* amorphous InGaZnO_x (In/Ga/Zn molar ratio 1/2/1), O atom (bonded to 3 Ga; 2.89 Å from the defect) at an O vacancy (charge 0; the missing O was bonded to 1 In and 2 Ga; nearest metals Ga at 1.4 Å, Ga at 1.5 Å, In at 3.3 Å, In at 3.4 Å and Ga at 3.5 Å): HSE06 on r2SCAN geometries (remark: such values missed their lab check; a learned potential made the glass; includes a lasting rearrangement of the glass) NQCC C_Q for ¹⁷O 6.59 MHz
* m-hafnia, pair made of Sr replacing Hf and N replacing O (Sr_{Hf}–N_{O}), charge +2, spin 1/2, on the O site with 3 Hf at a mean 2.08 Å, about C1 symmetry, nucleus: Hf with 7 O at 2.02 to 2.24 Å and 1 N at 2.56 Å, 2.56 Å from the atom with the most spin: DD-PBE0 on HSE06 geometries spin-up minus spin-down electron count in the atom's Voronoi cell 0.002 electrons
* α-quartz SiO₂(0001) with 9.7 F per nm², after replacing 0.7 O per nm² by 2 F each, reaction O(surface) + F2(g) → 2 F(surface) + 1/2 O2(g), 1.44 nm² cell: r2SCAN+rVV10 (remark: not checked against measurements) mean differential reaction energy over the range from zero to this coverage -3.91 eV
* interstitially incorporated O₂ molecule in amorphous indium-gallium oxide (In:Ga molar ratio of 2:1), at a site beside a void where it rests at charge 0 as a triplet O2 molecule, with O bonded to In at 2.33 Å, In at 2.52 Å, and O bonded to In at 2.64 Å, In at 2.65 Å, Fermi level at the conduction band minimum, against O2 gas: r2SCAN (remark: a learned potential made the glass; not checked against measurements, and a related check on crystals missed; without dispersion; one site in one model) formation energy at charge -1 0.80 eV, formation energy at charge -2 0.23 eV
* adlayer of dmap on Al/Cu-terminated η2-CuAl(001) (axes b < c < a), 1.23 nm² cell, dmap: 1-dimethylamino-2-propoxide: optB88-vdW//rev-vdW-DF2 (remark: not checked against measurements; may be far too high, as forms that rebuild the surface were set aside) E_form per adsorbate (average), coverage 4.1 nm⁻², gas-phase references CH₄, H₂O, NH₃ and H₂ 2.86 eV
* In₂O₃ in non-crystalline form, reaction In-O + H2 → In-H + H-O of one molecule with one In-O bond, at one 2.13 Å bond picked for a low transition state, with the attacked In bonded to 5 O, and the leaving O to 4 In at angles of 102°, 112° and 141° to the bond: r2SCAN on r2SCAN+rVV10 geometries (remark: not checked against measurements; a learned potential made the glass; other bonds change too; the search is unsure in glasses with a metal; includes a lasting rearrangement of the glass) E(pre-reaction complex) − E(empty glass) − E(free molecule) 0.93 eV
* theta-aluminum oxide, pair made of a H interstitial defect and Si replacing Al (Hᵢ–Si_{Al}), charge +1, spin 1/2, on the Al site with 4 O at a mean 1.77 Å, about C1 symmetry: HSE06 (remark: this charge is never the stable one) total aluminum spin population 0.05 electrons, total hydrogen spin population 0.47 electrons, total oxygen spin population 0.43 electrons, total silicon spin population 0.05 electrons
* sublimation Ga2(tBu)4(CH5N2)2(s) → Ga2(tBu)4(CH5N2)2(g) (CH5N2 has SMILES C[N-]N), molecular crystal, space group P21/c, 2 formula units per primitive cell, hypothetical packing copied from the Al analogue, an ordered model of a disordered crystal: r2SCAN+rVV10//rev-vdW-DF2 (remark: the same calculation in rev-vdW-DF2 missed its lab check on differences between like compounds) magnitude of the static lattice energy (vibrations neglected) 136.5 kJ/mol, enthalpy change on sublimation at 298 K 134.1 kJ/mol
* gas-phase dissociative ionization e⁻ + Ir(iPr-amd)(C2H4) → Ir(iPr-amd)⁺ + C2H4 + 2 e⁻, iPr-amd: N,N'-diisopropylacetamidinato: PBE0-D3(BJ)//ωB97X-D3(BJ) (remark: not checked against measurements) 0 K thermochemical threshold energy 8.43 eV
* a shorted capacitor of wurtzite AlN (0001) between Pt(111) electrodes, 8 cation planes thick, fcc Pt strained to fit the film, abrupt single-domain model, with 2/3 N added for each outermost cation at its top interface, polarized away from the top interface: PBEsol with a finer k-mesh on r2SCAN+rVV10 geometries (remark: the same calculation in HSE06 missed its lab check; an electrode reconstructed) electron Schottky barrier height with polarization pointing away from the interface 3.29 eV, n-type SBH (polarization into the interface) 3.02 eV, hole injection barrier at the electrode from which the polarization points away 0.92 eV, hole barrier height for polarization directed toward the interface 1.19 eV
* fluorinated monoclinic ZrO₂(001), with 7.5 bridging F per nm², after replacing 3.7 O per nm² by 2 F each, reaction O(surface) + 2 HF(g) → 2 F(surface) + H2O(g), 1.07 nm² cell: (RPA+rSE)@PBEsol//r2SCAN+rVV10 (remark: not checked against measurements; rSE may overbind here) mean differential reaction energy over the range from zero to this coverage -1.81 eV
* a-InGaO (In:Ga = 1:2), O atom (bonded to 1 In and 2 Ga; 2.54 Å from the defect) at interstitial H (charge -1; as H on metal; nearest metals Ga at 1.6 Å, Ga at 2.2 Å, Ga at 2.6 Å, In at 2.8 Å and Ga at 3.1 Å): r2SCAN (remark: such values missed their lab check; a learned potential made the glass; usually not the lowest form at this charge) NQCC C_Q for ¹⁷O 5.54 MHz, ηQ 0.19
* clean anatase TiO₂(101), Cl atom (bonded to Al, and to Ti of the surface) of intact adsorbed AlMe2Cl, coverage 0.86 per nm²: r2SCAN on r2SCAN+rVV10 geometries Bader charge on Cl in the ground state -0.77 e, net Bader charge of the core-ionized chlorine atom, core-hole charge included -0.01 e, ΔN_Bader of the adsorbate (core-hole state minus ground state, overestimates charge transfer) 0.18
* GaN in the flat-layer P6_3/mmc-type hexagonal structure (planarity imposed), with Mg on 6.25% and W on 2.08% of cation sites, stress-free, one quasi-random Ga44Mg3WN48 cell: LDA (remark: not checked against measurements) a 3.299 angstrom, c 4.638 angstrom
* dissociation of adsorbed SiH₃Cl into SiH₂Cl* and H* on Si-terminated NiSi₂(111) bearing 5.2 CH₂CHCH₂ per nm², 1.15 nm² cell: r2SCAN+rVV10//rev-vdW-DF2 (remark: the same calculation in rev-vdW-DF2 missed its lab check on clean surfaces' barriers; the layer has a lower arrangement that the search missed; the surface itself rearranges; the layer rearranges into a higher form than its reference, and a lower one may exist; the search may have missed a lower arrangement of the layer) Ea,app (from the gas-phase reactant) 0.94 eV, ΔETS relative to the clean surface (gas-phase reference for both) 0.67 eV
* gaseous MnCp(C2Me2)(CO)⁻, quartet, anion of: (2-butyne)(carbonyl)(cyclopentadienyl)manganese: ωB97X-D3(BJ) (remark: a ground state's spin is unsure) center-to-ligand d_min(Mn–C) 1.877 angstrom, maximum Mn–C distance (central atom to ligand) 2.948 angstrom, C-Mn-C2Me2 angle 106 degrees, C–Mn–Cp bond angle 106 °, C2Me2-Mn-Cp angle 148 degrees
* pristine (0001) facet of Ti, ordered monolayer of the thiol C4H10S (R-SH → RS* + ½ H2, R = butyl): BEEF-vdW on rev-vdW-DF2 geometries (remark: not checked against measurements; r2SCAN+rVV10's magnetism here may be an artefact; a small difference, which magnifies errors; at one density or more, without spin, though the layer may be magnetic) differential reaction energy per molecule from 3.85 to 4.49 molecules/nm² (negative = favorable) -1.9 eV, differential reaction energy per molecule from 4.49 to 5.39 molecules/nm² (negative = favorable) -2.6 eV
* (OH + H)/Ge(100)-(2×1) with one pair on every dimer and all pairs oriented alike along the row, those unreacted O-H bonds that were held in place (2 per cell) around the step O-H* + Hf(NMe2)4 → O-Hf(NMe2)3* + HNMe2, 1.3 nm² cell: finite-field PBEsol (remark: not checked against measurements; another conformer than in r2SCAN+rVV10; the product may have lower forms; each bond is taken as a local mode) total IR absorption intensity of these bonds' stretches in the step's product state (E-field along the surface normal) 14 km/mol
* amorphous Ga-Zn oxide (Ga:Zn = 2:1), O atom (bonded to 3 Ga; 2.88 Å from the defect) at interstitial H (charge -1; as H on metal; nearest metals Ga at 1.6 Å, Zn at 2.1 Å, Zn at 2.8 Å, Ga at 2.9 Å and Zn at 3.5 Å): LAK on r2SCAN geometries (remark: such values missed their lab check; a learned potential made the glass; usually not the lowest form at this charge; includes a lasting rearrangement of the glass) NQCC C_Q for ¹⁷O 5.74 MHz
* monoclinic arsenic selenide (P2₁/c), W replacing As (W_{As}), on the 4e site with 3 Se neighbours at a mean 2.43 Å: HSE06 (remark: a lower state may be missing) max. stable charge state q 2 e, lowest charge state that is stable -1 e
* amorphous InGaZnO_x (In/Ga/Zn molar ratio 1/3/2), mean spectrum of 64 random O atoms, defect-free, 1 eV broadening, energy scale calibrated to ZnO's measured peak: LAK with a full core hole on r2SCAN geometries (remark: such values missed their lab check; a learned potential made the glass) oxygen K-edge XAS onset (0.25 Mb cross-section threshold) 532.26 eV, centroid energy of the O K-edge absorption spectrum between 528 and 548 eV 538.65 eV, energy position E_max of the only O K-edge XAS maximum 534.7 eV
* Ir(hfac)(CO)₂* → Ir(hfac)(CO)* + CO* on Ir(111) with 15.5 Zn atoms nm⁻² preadsorbed, 1.61 nm² cell, hfac: hexafluoroacetylacetonate: r2SCAN+rVV10//rev-vdW-DF2 (remark: the same calculation in rev-vdW-DF2 missed its lab check on clean surfaces' barriers; it binds differently on the clean surface) ΔETS relative to the clean surface (gas-phase reference for both) 2.90 eV
* LiF(100), ligand transfer F* + NbCl5 → Cl* + NbFCl4, which hands Cl to a top Li atom (originally bonded to 5 F), 1.18 nm² cell: HSE06-D3(BJ)//r2SCAN+rVV10 (remark: r2SCAN+rVV10 missed its lab check on barriers; a higher saddle may lie on the way; a lower path may exist) activation energy Ea, referenced to the adsorbed state 0.83 eV, energy of the TS referenced to the separated reactants -0.75 eV, Ea,rev (from the adsorbed products) 0.62 eV, overall barrier height with desorption, max(Ej − Ei) for state j after state i 1.54 eV
* an O vacancy near the interface of HfO2 on Si(001), 1.1 Å into the amorphous HfO2 from interface 1, the upper (001) face of Si against HfO2, total charge +2, reaction: H in the O vacancy + H on a nearby anion → the vacancy + H2: r2SCAN (remark: one path at one site in one model; the H2 is bound to the site; not checked against measurements) activation energy of the forward reaction 2.70 eV
* cubic Y2O3 (Ia-3), Cl on O's site, charge -1, spin 1, about C1 symmetry, nucleus: Y with 6 O at 2.23 to 2.37 Å, 3.53 Å from the atom with the most spin, mean of 2 alike: DD-PBE0 on HSE06 geometries (remark: hardly checked against measurements for such a metal; the orbital term is left out, and may be large; the isotropic part lacks core polarization) ⁸⁹Y isotropic hyperfine coupling constant -12.7 MHz, anisotropic ⁸⁹Y hyperfine parameter b (A∥ = a + 2b) -1.67 MHz
* CH₃CHCH₃* → CH₃CCH₃* + H* on the Ni/Si-terminated NiSi(010) surface (lattice parameters b < a < c): rev-vdW-DF2 (remark: this method missed its lab check) activation barrier relative to the adsorbed reactant 1.15 eV
* reaction Rh(MeCp)(chd)* → Rh(MeCp)* + chd* on Rh(111) precovered with 1.3 (MeCp) per nm², 1.57 nm² cell, chd: 1,3-cyclohexadiene: r2SCAN+rVV10//rev-vdW-DF2 (remark: the same calculation in rev-vdW-DF2 missed its lab check on clean surfaces' barriers; the barrier may be too high, as the path starts above the reactants' lowest state; the energy of spin polarization is rev-vdW-DF2's; the saddle is mainly another motion than the bond's breaking; the slab's lower magnetic state isn't used; the clean surface's value is doubtful) ΔETS relative to the clean surface (gas-phase reference for both) 0.73 eV
* gas-phase conversion of RhClF₅ to RhCl₂F₄ via protonolysis by HCl with release of HF: transition-state theory with Eckart tunneling on ωB97M-V//ωB97X-D3(BJ) (remark: this method missed its lab check on rates; in ωB97M-V at 300 °C it's limited by collisions, so only an upper bound; overstated, as the saddle lies below the reactants; another path may be far faster) decadic logarithm of the fraction of reactive collisions in the infinite-pressure limit at 100 °C 0.0, decadic logarithm of the fraction of reactive collisions in the infinite-pressure limit at 200 °C -0.1, decadic logarithm of the fraction of reactive collisions in the infinite-pressure limit at 300 °C -0.2, decadic logarithm of the fraction of reactive collisions in the infinite-pressure limit at 400 °C -0.5
* MgZnO₂(Pmc21):Al_Zn 6.25%, 1.3×10²¹ cm⁻³, ordered alloy, periodic array of neutral dopants, at the undoped r2SCAN lattice, no spin-orbit coupling: LAK on r2SCAN geometries (remark: the same calculation in HSE06 missed its lab check) a-axis optical effective mass of the pure host with the Fermi level rigidly shifted to give the same electron density 0.496 m_e, conductivity effective mass along b for the undoped host with rigid bands filled to the same electron concentration 0.514 m_e, m_opt,∥c (undoped host, RBA, matched electron concentration) 0.505 m_e
* RuCp2 adsorbed on GaN(10-10), with one OH on each top Ga and one H on each top N, coverage 1.01 per nm², intact: r2SCAN+rVV10 net QTAIM charge of the adsorbate 0.02 e, vacuum-level change caused by the adsorbate -0.38 eV
* (101̄0) surface of β-Si₃N₄ bearing 4.5 NH₂ and 4.5 NH per square nanometer, band of the antisymmetric N-H stretch of NH2 bonded to Si (2 modes per cell) at the reacting site after the step N-H* + HfCl4 → N-HfCl3* + HCl, 1.3 nm² cell: PBEsol (remark: the product may have lower forms) average interatomic distance in the bonds that stretch 1.020 angstrom
* Co substituting for Al at the Σ7 (321)[-111] symmetric tilt grain boundary in CsCl-type NiAl, one solute atom per 0.92 nm²: RPBE (remark: not checked against measurements) ΔW_sep per solute atom (Rice-Wang), solute at the most stable site of either fracture surface, negative for embrittlement 0.29 eV